First-principles data

1. amorphous In-Zn oxide (In:Zn = 2:1), O atom (neighbours In at 2.13 Å (which has 5 O), In at 2.14 Å (5 O), In at 2.14 Å (5 O), In at 2.38 Å (6 O)), defect-free, quenched sample 7, rearranged to a lower form, 1 eV broadening, energy scale calibrated to ZnO's measured peak: LAK with a full core hole on r2SCAN geometries (remark: not checked against measurements; a learned potential made the glass) O K-edge σ_abs at peak 1 of 4 1.18 Mb, X-ray absorption cross-section σ at the 2nd of 4 O K-edge peaks 0.69 Mb, O K-edge absorption cross section at the 3rd of 4 peaks 0.75 Mb, O K-edge XAS peak cross-section (peak 4 of 4) 0.37 Mb
2. amorphous In-Ga-Zn-O (In:Ga:Zn = 2:1:3), O atom (neighbours In at 2.15 Å (which has 6 O), In at 2.18 Å (6 O), In at 2.22 Å (6 O), In at 2.28 Å (5 O)), defect-free, quenched sample 3, 1 eV broadening, energy scale calibrated to ZnO's measured peak: LAK with a full core hole on r2SCAN geometries (remark: not checked against measurements; a learned potential made the glass) O K-edge σ_abs at peak 1 of 5 0.97 Mb, X-ray absorption cross-section σ at the 2nd of 5 O K-edge peaks 0.93 Mb, O K-edge absorption cross section at the 3rd of 5 peaks 0.62 Mb, O K-edge XAS peak cross-section (peak 4 of 5) 0.60 Mb, O K-edge XAS peak cross-section (peak 5 of 5) 0.42 Mb
3. low-density amorphous structure of InGaZnO4 at 5.24 grams per cubic centimetre, O atom (neighbours Ga at 1.88 Å (which has 4 O), In at 2.10 Å (6 O), Zn at 2.22 Å (5 O), In at 2.36 Å (5 O); 2.82 Å from the defect) at an O vacancy (charge +2; the missing O was bonded to 1 In, 1 Ga and 2 Zn; nearest metals In at 2.3 Å, Zn at 2.4 Å, Zn at 2.5 Å, Ga at 2.8 Å and Zn at 3.4 Å), 1 eV broadening, energy scale calibrated to ZnO's measured peak: r2SCAN with half a core hole (remark: not checked against measurements; a learned potential made the glass) O K-edge σ_abs at peak 1 of 4 1.06 Mb, X-ray absorption cross-section σ at the 2nd of 4 O K-edge peaks 0.81 Mb, O K-edge absorption cross section at the 3rd of 4 peaks 0.91 Mb, O K-edge XAS peak cross-section (peak 4 of 4) 0.51 Mb
4. a-InGaO (In:Ga = 1:1), O atom (neighbours Ga at 1.90 Å (which has 5 O), In at 2.13 Å (5 O), In at 2.14 Å (6 O), In at 2.38 Å (7 O)), defect-free, quenched sample 8, 1 eV broadening, energy scale calibrated to ZnO's measured peak: LAK with a full core hole on r2SCAN geometries (remark: not checked against measurements; a learned potential made the glass) O K-edge σ_abs at peak 1 of 2 1.11 Mb, X-ray absorption cross-section σ at the 2nd of 2 O K-edge peaks 0.83 Mb
5. a-GaZnO (Ga:Zn = 1:5), O atom (of a hydroxyl; neighbours Zn at 1.95 Å (which has 4 O), Zn at 2.00 Å (4 O); H at 0.983 Å; 0.98 Å from the defect) at interstitial H (charge +1; as a hydroxyl; nearest metals Zn at 2.4 Å, Zn at 2.6 Å, Zn at 3.1 Å, Ga at 3.1 Å and Zn at 3.1 Å), 1 eV broadening, energy scale calibrated to ZnO's measured peak: r2SCAN with a full core hole (remark: not checked against measurements; a learned potential made the glass) O K-edge σ_abs at peak 1 of 2 0.99 Mb, X-ray absorption cross-section σ at the 2nd of 2 O K-edge peaks 1.53 Mb
6. amorphous In-Ga-Zn-O (In:Ga:Zn = 5:1:3), mean spectrum of 8 random O atoms, defect-free, quenched sample 5, 1 eV broadening, energy scale calibrated to ZnO's measured peak: LAK with a full core hole on r2SCAN geometries (remark: not checked against measurements; a learned potential made the glass) height of the only peak in the O K-edge absorption cross-section 0.88 Mb
7. a-InGaO (In:Ga = 2:1), O atom (neighbours Ga at 1.97 Å (which has 5 O), In at 2.17 Å (6 O), Ga at 2.18 Å (5 O), In at 2.19 Å (7 O)), defect-free, quenched sample 5, 1 eV broadening, energy scale calibrated to ZnO's measured peak: r2SCAN with a full core hole (remark: not checked against measurements; a learned potential made the glass) O K-edge σ_abs at peak 1 of 2 1.11 Mb, X-ray absorption cross-section σ at the 2nd of 2 O K-edge peaks 0.70 Mb
8. a-InGaO (In:Ga = 1:2), O atom (of a hydroxyl; neighbours Ga at 1.88 Å (which has 4 O), Ga at 1.91 Å (5 O); H at 0.984 Å; 0.98 Å from the defect) at interstitial H (charge +1; as a hydroxyl; nearest metals Ga at 2.6 Å, Ga at 2.6 Å, Ga at 2.7 Å, Ga at 3.1 Å and In at 3.3 Å), 1 eV broadening, energy scale calibrated to ZnO's measured peak: r2SCAN with a full core hole (remark: not checked against measurements; a learned potential made the glass; includes a lasting rearrangement of the glass) height of the only peak in the O K-edge absorption cross-section 1.29 Mb
9. amorphous In-Ga-Zn-O (In:Ga:Zn = 4:1:1), O atom (neighbours Zn at 2.05 Å (which has 4 O), In at 2.15 Å (5 O), In at 2.16 Å (6 O), In at 2.41 Å (6 O); 2.56 Å from the defect) at an O vacancy (charge +2; the missing O was bonded to 3 In and 2 Zn; nearest metals In at 2.3 Å, Zn at 2.5 Å, In at 2.5 Å, Zn at 2.5 Å and In at 2.6 Å), 1 eV broadening, energy scale calibrated to ZnO's measured peak: r2SCAN with half a core hole (remark: not checked against measurements; a learned potential made the glass; includes a lasting rearrangement of the glass) O K-edge σ_abs at peak 1 of 2 1.47 Mb, X-ray absorption cross-section σ at the 2nd of 2 O K-edge peaks 0.97 Mb
10. a-Ga2O3, O atom (of a hydroxyl; neighbours Ga at 1.88 Å (which has 4 O), Ga at 1.94 Å (5 O); H at 0.976 Å; 0.98 Å from the defect) at interstitial H (charge +1; as a hydroxyl; nearest metals Ga at 2.4 Å, Ga at 2.5 Å, Ga at 3.0 Å, Ga at 3.1 Å and Ga at 3.2 Å), 1 eV broadening, energy scale calibrated to ZnO's measured peak: r2SCAN with a full core hole (remark: not checked against measurements; a learned potential made the glass) O K-edge σ_abs at peak 1 of 2 1.72 Mb, X-ray absorption cross-section σ at the 2nd of 2 O K-edge peaks 0.76 Mb
11. amorphous In-Ga-Zn-O (In:Ga:Zn = 3:2:1), O atom (neighbours Ga at 1.87 Å (which has 5 O), Zn at 1.93 Å (5 O), In at 2.09 Å (5 O)), defect-free, quenched sample 6, 1 eV broadening, energy scale calibrated to ZnO's measured peak: r2SCAN with half a core hole (remark: not checked against measurements; a learned potential made the glass) O K-edge σ_abs at peak 1 of 3 0.94 Mb, X-ray absorption cross-section σ at the 2nd of 3 O K-edge peaks 1.05 Mb, O K-edge absorption cross section at the 3rd of 3 peaks 0.53 Mb
12. amorphous In-Ga-Zn-O (In:Ga:Zn = 3:1:2), mean spectrum of 8 random O atoms, defect-free, quenched sample 6, 1 eV broadening, energy scale calibrated to ZnO's measured peak: LAK with a full core hole on r2SCAN geometries (remark: not checked against measurements; a learned potential made the glass) height of the only peak in the O K-edge absorption cross-section 0.96 Mb
13. amorphous Ga-Zn oxide (Ga:Zn = 5:1), O atom (neighbours Ga at 1.83 Å (which has 4 O), Ga at 1.95 Å (5 O), Zn at 2.07 Å (4 O)), defect-free, quenched sample 3, 1 eV broadening, energy scale calibrated to ZnO's measured peak: r2SCAN with a full core hole (remark: not checked against measurements; a learned potential made the glass) O K-edge σ_abs at peak 1 of 3 1.27 Mb, X-ray absorption cross-section σ at the 2nd of 3 O K-edge peaks 0.83 Mb, O K-edge absorption cross section at the 3rd of 3 peaks 0.62 Mb
14. a-InZnO (In:Zn = 1:2), O atom (neighbours Zn at 1.93 Å (which has 4 O), Zn at 1.96 Å (4 O), In at 2.16 Å (6 O), Zn at 2.28 Å (5 O); 3.98 Å from the defect) at an O vacancy (charge 0; the missing O was bonded to 1 In and 3 Zn; nearest metals Zn at 1.5 Å, Zn at 1.7 Å, Zn at 1.8 Å, In at 2.8 Å and In at 2.9 Å), 1 eV broadening, energy scale calibrated to ZnO's measured peak: r2SCAN with a full core hole (remark: not checked against measurements; a learned potential made the glass) height of the only peak in the O K-edge absorption cross-section 1.00 Mb
15. a-InZnO (In:Zn = 1:5), O atom (neighbours Zn at 1.89 Å (which has 3 O), Zn at 1.94 Å (3 O), Zn at 1.99 Å (4 O), In at 2.23 Å (6 O); 3.45 Å from the defect) at an O vacancy (charge +2; the missing O was bonded to 4 Zn; nearest metals Zn at 2.1 Å, Zn at 2.5 Å, Zn at 2.6 Å, Zn at 2.7 Å and Zn at 3.7 Å), 1 eV broadening, energy scale calibrated to ZnO's measured peak: LAK with a full core hole on r2SCAN geometries (remark: not checked against measurements; a learned potential made the glass; includes a lasting rearrangement of the glass) O K-edge σ_abs at peak 1 of 3 0.93 Mb, X-ray absorption cross-section σ at the 2nd of 3 O K-edge peaks 0.92 Mb, O K-edge absorption cross section at the 3rd of 3 peaks 0.53 Mb
16. a-GaZnO (Ga:Zn = 1:2), O atom (neighbours Ga at 1.87 Å (which has 4 O), Ga at 1.91 Å (4 O), Zn at 2.00 Å (4 O), Zn at 2.38 Å (5 O)), defect-free, quenched sample 2, 1 eV broadening, energy scale calibrated to ZnO's measured peak: LAK with a full core hole on r2SCAN geometries (remark: not checked against measurements; a learned potential made the glass) O K-edge σ_abs at peak 1 of 2 1.28 Mb, X-ray absorption cross-section σ at the 2nd of 2 O K-edge peaks 0.97 Mb
17. a-InGaO (In:Ga = 3:1), O atom (neighbours Ga at 2.02 Å (which has 5 O), In at 2.08 Å (6 O), In at 2.14 Å (6 O), In at 2.64 Å (6 O)), defect-free, quenched sample 5, 1 eV broadening, energy scale calibrated to ZnO's measured peak: r2SCAN with a full core hole (remark: not checked against measurements; a learned potential made the glass) O K-edge σ_abs at peak 1 of 2 0.91 Mb, X-ray absorption cross-section σ at the 2nd of 2 O K-edge peaks 0.88 Mb
18. amorphous In-Ga-Zn-O (In:Ga:Zn = 1:2:1), O atom (neighbours Ga at 1.83 Å (which has 4 O), Ga at 1.87 Å (4 O), Zn at 1.93 Å (4 O)), defect-free, quenched sample 7, 1 eV broadening, energy scale calibrated to ZnO's measured peak: r2SCAN with a full core hole (remark: not checked against measurements; a learned potential made the glass) O K-edge σ_abs at peak 1 of 2 1.25 Mb, X-ray absorption cross-section σ at the 2nd of 2 O K-edge peaks 0.38 Mb
19. amorphous In-Ga-Zn-O (In:Ga:Zn = 2:3:1), O atom (neighbours Ga at 1.88 Å (which has 4 O), In at 2.13 Å (5 O), In at 2.17 Å (6 O); 2.78 Å from the defect) at an O vacancy (charge +2; the missing O was bonded to 2 In, 1 Ga and 1 Zn; nearest metals In at 2.0 Å, Zn at 2.0 Å, In at 2.4 Å, Ga at 2.6 Å and Ga at 3.6 Å), 1 eV broadening, energy scale calibrated to ZnO's measured peak: LAK with a full core hole on r2SCAN geometries (remark: not checked against measurements; a learned potential made the glass) O K-edge σ_abs at peak 1 of 4 0.84 Mb, X-ray absorption cross-section σ at the 2nd of 4 O K-edge peaks 0.77 Mb, O K-edge absorption cross section at the 3rd of 4 peaks 0.75 Mb, O K-edge XAS peak cross-section (peak 4 of 4) 0.39 Mb
20. a-GaZnO (Ga:Zn = 2:1), O atom (neighbours Ga at 1.85 Å (which has 4 O), Ga at 1.87 Å (4 O), Ga at 1.92 Å (4 O); 3.99 Å from the defect) at an O vacancy (charge +2; the missing O was bonded to 2 Ga and 1 Zn; nearest metals Ga at 2.1 Å, Zn at 2.1 Å, Ga at 2.5 Å, Zn at 2.8 Å and Ga at 3.1 Å), 1 eV broadening, energy scale calibrated to ZnO's measured peak: r2SCAN with a full core hole (remark: not checked against measurements; a learned potential made the glass; includes a lasting rearrangement of the glass) O K-edge σ_abs at peak 1 of 2 1.23 Mb, X-ray absorption cross-section σ at the 2nd of 2 O K-edge peaks 0.50 Mb
21. amorphous In-Ga-Zn oxide (In:Ga:Zn = 5:1:6), O atom (neighbours In at 2.16 Å (which has 5 O), In at 2.19 Å (6 O), In at 2.25 Å (6 O), In at 2.26 Å (6 O)), defect-free, quenched sample 6, 1 eV broadening, energy scale calibrated to ZnO's measured peak: LAK with a full core hole on r2SCAN geometries (remark: not checked against measurements; a learned potential made the glass) O K-edge σ_abs at peak 1 of 2 1.08 Mb, X-ray absorption cross-section σ at the 2nd of 2 O K-edge peaks 1.10 Mb
22. amorphous Ga-Zn oxide (Ga:Zn = 1:1), O atom (neighbours Ga at 1.85 Å (which has 4 O), Ga at 1.96 Å (5 O), Zn at 2.03 Å (4 O)), defect-free, quenched sample 4, 1 eV broadening, energy scale calibrated to ZnO's measured peak: r2SCAN with half a core hole (remark: not checked against measurements; a learned potential made the glass) O K-edge σ_abs at peak 1 of 2 1.30 Mb, X-ray absorption cross-section σ at the 2nd of 2 O K-edge peaks 0.37 Mb
23. amorphous In-Ga-Zn oxide (In:Ga:Zn = 1:3:6), O atom (of a hydroxyl; neighbours Zn at 1.99 Å (which has 4 O), Zn at 2.01 Å (4 O), Zn at 2.04 Å (4 O); H at 0.971 Å; 0.97 Å from the defect) at interstitial H (charge +1; as a hydroxyl; nearest metals Zn at 2.5 Å, Zn at 2.5 Å, Zn at 2.6 Å, Ga at 3.1 Å and In at 3.6 Å), 1 eV broadening, energy scale calibrated to ZnO's measured peak: LAK with a full core hole on r2SCAN geometries (remark: not checked against measurements; a learned potential made the glass; includes a lasting rearrangement of the glass) O K-edge σ_abs at peak 1 of 3 1.20 Mb, X-ray absorption cross-section σ at the 2nd of 3 O K-edge peaks 1.19 Mb, O K-edge absorption cross section at the 3rd of 3 peaks 0.44 Mb
24. a-InZnO (In:Zn = 1:1), O atom (neighbours Zn at 1.95 Å (which has 4 O), Zn at 1.96 Å (4 O), In at 2.10 Å (3 O), In at 2.51 Å (5 O); 2.86 Å from the defect) at an O vacancy (charge 0; the missing O was bonded to 1 In and 2 Zn; nearest metals In at 1.2 Å, Zn at 1.8 Å, Zn at 1.8 Å, In at 3.4 Å and Zn at 3.5 Å), 1 eV broadening, energy scale calibrated to ZnO's measured peak: r2SCAN with a full core hole (remark: not checked against measurements; a learned potential made the glass) O K-edge σ_abs at peak 1 of 5 1.05 Mb, X-ray absorption cross-section σ at the 2nd of 5 O K-edge peaks 0.77 Mb, O K-edge absorption cross section at the 3rd of 5 peaks 0.75 Mb, O K-edge XAS peak cross-section (peak 4 of 5) 0.45 Mb, O K-edge XAS peak cross-section (peak 5 of 5) 0.44 Mb